Simulation summary

Formula; Symmetry; Case; Functional; Remark; Result
m-hafnium oxide; -; Sc_{Hf}–Lu_{Hf} complex, charge -1, spin 1/2, about C1 symmetry, nucleus: O with 2 Hf at 2.03 to 2.12 Å and 1 Sc at 2.06 Å, 2.73 Å from the atom with the most spin; PBEsol on HSE06 geometries; this charge is never the stable one; "isotropic ¹⁷O HFCC -7.21 MHz; axial component of the ¹⁷O hyperfine tensor, (A∥ − A_iso)/2 -15.7 MHz; C_Q(¹⁷O) -1.66 MHz; ∫(ρ↑ − ρ↓) dV over the atom's Voronoi cell 0.102 electrons"
monoclinic zirconia; -; Ta_{Zr}–Ca_{Zr} complex, charge 0, spin 1/2, about C1 symmetry, nucleus: O with 2 Zr at 2.13 to 2.22 Å and 1 Ca at 2.28 Å, with the most spin; PBEsol on HSE06 geometries; this charge is never the stable one; "isotropic ¹⁷O HFCC -18.4 MHz; axial component of the ¹⁷O hyperfine tensor, (A∥ − A_iso)/2 -83.2 MHz; C_Q(¹⁷O) -9.58 MHz; ∫(ρ↑ − ρ↓) dV over the atom's Voronoi cell 0.575 electrons"
theta-alumina; -; Hᵢ–F_{O} complex, charge +1, spin 1/2, on the O site with 3 Al at a mean 1.83 Å, about C1 symmetry, nucleus: O with 3 Al at 1.77 to 1.87 Å, 2.28 Å from the atom with the most spin; DFT-HSE06; this charge is never the stable one; "isotropic ¹⁷O HFCC -34.3 MHz; axial component of the ¹⁷O hyperfine tensor, (A∥ − A_iso)/2 -6.17 MHz; C_Q(¹⁷O) 3.31 MHz; EFG asymmetry parameter η 0.16; ∫(ρ↑ − ρ↓) dV over the atom's Voronoi cell 0.035 electrons; s-orbital spin population in the atom's PAW sphere 0.004 electrons"
ordered Hf₀.₅Zr₀.₅O₂; Pc; Si_{Hf}–Ga_{Hf} complex, polar orthorhombic phase, Hf and Zr in alternate (001) planes, charge 0, spin 1/2, about C1 symmetry, nucleus: O with 1 Si at 1.91 Å, 1 Hf at 2.10 Å, 1 O at 2.17 Å and 1 Zr at 2.23 Å, 2.17 Å from the atom with the most spin; DFT-HSE06; a lower, rearranged state exists; "isotropic ¹⁷O HFCC -62.6 MHz; axial component of the ¹⁷O hyperfine tensor, (A∥ − A_iso)/2 -45.3 MHz; C_Q(¹⁷O) -3.28 MHz; EFG asymmetry parameter η 0.58; ∫(ρ↑ − ρ↓) dV over the atom's Voronoi cell 0.267 electrons; s-orbital spin population in the atom's PAW sphere 0.009 electrons"